Relaxed structures from a DFT study of Mg on Hf's site next to Y on Hf's site in HfO2 (P21/c)

They can include metastable forms, forms that only their symmetry keeps from distorting, and reference structures, such as a clean host or a free molecule. Many lattices were held, and may come from another functional. Learned potentials proposed many of the starting structures, and made any amorphous part.

A supercell with the defect (46 Hf, 1 Mg, 96 O and 1 Y atoms, net moment 1 μB), relaxed in HSE06:
144
Lattice="-4.2489 10.3633 -5.2169 4.2489 10.3633 5.2169 11.0918 -5.1816 -5.2374" pbc="T T T"
Mg 7.571 5.11 -9.011
O 6.226 6.5 -7.854
O 6.595 3.786 -7.715
O 6.646 9.056 -7.747
O 8.815 6.743 -7.543
O 8.484 11.254 -7.07
O 8.455 0.856 -7.045
O 3.369 6.065 -7.039
Hf 5.092 4.964 -6.772
Hf 5.058 10.159 -6.782
Hf 7.278 2.363 -6.313
Hf 2.183 7.564 -6.314
Hf 7.171 7.644 -6.288
O 9.059 -1.739 -6.024
O 3.896 3.473 -6.005
O 8.934 3.45 -5.981
O -1.202 8.635 -6.05
O 3.912 8.644 -6.019
O 8.961 8.698 -6.009
O 10.986 -3.904 -5.361
O 10.848 1.24 -5.352
O 10.836 11.595 -5.355
O 5.717 1.241 -5.342
O 0.638 6.446 -5.346
O 5.711 6.451 -5.295
O 10.934 6.505 -5.298
O 5.724 11.608 -5.349
O 0.607 11.658 -5.335
O 6.198 3.928 -5.104
O 1.099 9.14 -5.14
O 6.215 9.09 -5.125
O 8.157 6.688 -4.699
O 8.044 12.044 -4.456
O 8.039 1.677 -4.423
O 2.925 6.906 -4.409
O 2.938 12.088 -4.445
Hf 9.739 2.808 -4.162
Hf 9.782 7.955 -4.181
Hf 9.747 13.153 -4.157
Hf 9.826 -2.431 -4.137
Hf 4.638 2.803 -4.139
Hf 4.624 7.976 -4.123
Hf -0.52 8.06 -4.132
Hf 4.65 13.177 -4.143
Hf -0.283 13.253 -4.086
Hf 6.872 0.195 -3.717
Hf 11.995 0.229 -3.726
Hf 1.733 5.425 -3.706
Hf 6.869 5.382 -3.711
Hf 12.002 5.39 -3.71
Hf 1.784 10.57 -3.705
Hf 6.874 10.579 -3.697
Hf 11.974 10.575 -3.725
Hf 6.879 15.762 -3.704
O -2.26 12.212 -3.599
O -1.681 9.531 -3.487
O 8.591 -0.913 -3.427
O 3.431 4.274 -3.365
O 8.551 4.266 -3.381
O 8.538 9.397 -3.405
O 3.506 9.513 -3.426
O 3.48 14.679 -3.413
O 8.568 14.653 -3.411
O 10.396 11.649 -2.76
O 0.34 11.789 -2.757
O 5.308 1.331 -2.73
O 10.418 1.333 -2.747
O 0.169 6.515 -2.726
O 5.288 6.49 -2.711
O 10.423 6.5 -2.738
O 5.317 11.697 -2.737
O 5.313 16.885 -2.739
O 0.754 8.997 -2.552
O 5.783 -1.336 -2.513
O 5.764 3.85 -2.494
O 0.649 3.858 -2.523
O 10.879 3.857 -2.502
O 5.787 9.01 -2.51
O 10.898 9.003 -2.525
O 5.787 14.212 -2.502
O 0.709 14.267 -2.485
O 7.661 6.135 -1.901
O 7.612 0.87 -1.831
O 2.48 6.028 -1.8
O 12.756 6.064 -1.839
O 2.538 11.227 -1.802
O 7.628 11.242 -1.84
O 2.52 16.437 -1.821
O 2.474 0.889 -1.738
Hf 9.336 10.127 -1.555
Hf 4.208 -0.202 -1.524
Hf 4.182 4.95 -1.521
Hf -0.928 4.987 -1.528
Hf 9.34 4.971 -1.544
Hf 4.232 10.148 -1.527
Y -0.858 10.158 -1.542
Hf -0.909 15.344 -1.518
Hf 4.237 15.35 -1.534
Hf 1.243 2.43 -1.199
Hf 6.453 2.372 -1.109
Hf 11.535 2.375 -1.108
Hf 11.58 7.548 -1.1
Hf 1.319 7.566 -1.09
Hf 6.44 7.558 -1.096
Hf 1.37 12.738 -1.076
Hf 6.449 12.742 -1.092
Hf 1.311 17.937 -1.077
O 8.139 3.491 -0.803
O 13.206 3.49 -0.813
O 3.06 8.631 -0.817
O 8.142 8.67 -0.784
O 3.057 13.849 -0.806
O 2.998 3.378 -0.684
O 4.884 6.437 -0.117
O 10.01 6.445 -0.124
O 4.891 11.621 -0.129
O 0.155 19.386 0.039
O 0.282 3.905 0.11
O 10.453 3.923 0.106
O 5.383 3.958 0.106
O 5.362 9.112 0.109
O 10.48 9.095 0.087
O 0.221 14.283 0.106
O 5.362 14.3 0.105
O 0.28 9.052 0.164
O 2.091 6.882 0.783
O 7.211 6.901 0.771
O 12.354 6.86 0.772
O 2.129 12.054 0.786
O 7.178 12.078 0.805
O 2.052 17.258 0.793
Hf 3.787 7.99 1.073
Hf 8.911 8.006 1.071
Hf 3.786 13.181 1.054
Hf 6.042 5.446 1.54
Hf 6.006 10.571 1.524
O 2.645 4.312 1.81
O 2.623 9.477 1.823
O 7.726 9.509 1.812
O 2.598 14.666 1.805
O 4.448 6.541 2.498
O 4.446 11.714 2.464
O 4.935 9.049 2.706
Hf 3.367 10.129 3.708
